Q: What does DFT (LDA) give for ordered Mg<sub>0.5</sub>Cd<sub>0.5</sub>S<sub>0.5</sub>Se<sub>0.5</sub> in Pm, no. 6 (remark: doubtful: it includes the strain energy of another functional's geometry)?
A: The formation energy is -0.94 eV per atom.

Task: estimate the DFT (PBEsol) result for CoSi<sub>2</sub>TaZr in I-4m2, no. 119.
Answer: formation energy -0.49 eV per atom

Task: estimate the MS1 result for Ge<sub>3</sub>NiRu<sub>3</sub>Zr<sub>2</sub> in Amm2, no. 38.
Answer: formation energy -0.57 eV per atom

Q: What does PET-OMAD-S (machine-learned potential) give for CNSn<sub>2</sub>Zr<sub>4</sub> in P-3m1, no. 164?
A: The formation energy is -1.10 eV per atom.

Q: What does DFT (PBEsol) give for CaLaCo4P4 in P4/mmm?
A: The formation energy is -1.02 eV per atom.

Q: What does DFT (LDA) give for HfNNb<sub>2</sub> in P4/nmm, no. 129 (remark: doubtful: it includes the strain energy of another functional's geometry)?
A: The formation energy is -1.00 eV per atom.

Task: estimate the rev-vdW-DF2 result for ordered InSn<sub>0.5</sub>Ge<sub>0.5</sub>Te<sub>2</sub> in P2/m, no. 10.
Answer: formation energy -0.25 eV per atom

Task: estimate the MS1 result for zircon-type CrHoO<sub>4</sub> (remark: doubtful: it includes the strain energy of another functional's geometry).
Answer: formation energy -2.51 eV per atom

Q: What does DFT (PBEsol) give for MgSbZr in I4/mmm, no. 139?
A: The formation energy is -0.54 eV per atom.

Q: What does DFT (PBEsol) give for hexagonal O<sub>3</sub>W in P6/mmm, no. 191?
A: The formation energy is -2.19 eV per atom.
When O3W (P21/c) is measured, the formation enthalpy is -200.84 kcal/mol (298 K, yellow form).

Q: What does optB88-vdW give for ilmenite-type GeO<sub>3</sub>Zn in R-3, no. 148?
A: The formation energy is -1.72 eV per atom.

Task: estimate the rev-vdW-DF2 result for SiTe in Cmc2<sub>1</sub>, no. 36.
Answer: formation energy 0.03 eV per atom

Q: What does hybrid DFT (HSE06) give for Ta4Co5 in I4/mmm (remark: doubtful: it includes the strain energy of another functional's geometry)?
A: The formation energy is 0.20 eV per atom.

Q: What does PET-MAD-S 1.6 (machine-learned potential) give for FMg<sub>2</sub>N in Fd-3m, no. 227?
A: The formation energy is -1.96 eV per atom.

Q: What does DFT (PBEsol) give for Co<sub>3</sub>Rh in Pm-3m, no. 221?
A: The formation energy is 0.07 eV per atom.

Task: estimate the DFT (LDA) result for Pt<sub>7</sub>Ti in I4/mmm, no. 139 (remark: doubtful: it includes the strain energy of another functional's geometry).
Answer: formation energy -0.48 eV per atom

Q: What does DFT (r2SCAN) give for MgZn2O3 in P-3m1?
A: The formation energy is -2.01 eV per atom.

Task: estimate the DFT (r2SCAN) result for Sr2MgNiIn6 in P-3m1.
Answer: formation energy -0.37 eV per atom

Q: What does DFT (LDA) give for As<sub>2</sub>GaIn<sub>4</sub>N<sub>3</sub> in C2/m, no. 12 (remark: doubtful: it includes the strain energy of another functional's geometry)?
A: The formation energy is 0.03 eV per atom.

Q: What does DFT (PBEsol) give for NbTa<sub>2</sub>W<sub>3</sub> in Cmmm, no. 65?
A: The formation energy is -0.08 eV per atom.

Task: estimate the MS2 result for chalcopyrite CdGeP<sub>2</sub>.
Answer: formation energy -0.07 eV per atom
In experiments on it, the formation enthalpy is -97.2 kJ/mol.

Q: What does DFT (LDA) give for Li<sub>2</sub>O<sub>4</sub>Rb<sub>2</sub>Th in C2/m, no. 12 (remark: doubtful: it includes the strain energy of another functional's geometry)?
A: The formation energy is -2.60 eV per atom.

Q: What does hybrid DFT (HSE06) give for Ca<sub>2</sub>Cr<sub>3</sub>O<sub>8</sub> in C2/m, no. 12 (remark: doubtful: it includes the strain energy of another functional's geometry)?
A: The formation energy is -2.34 eV per atom.

Task: estimate the PET-OMat-S (machine-learned potential) result for NbVS5 in P21/m (remark: doubtful: it includes the strain energy of another functional's geometry).
Answer: formation energy -0.82 eV per atom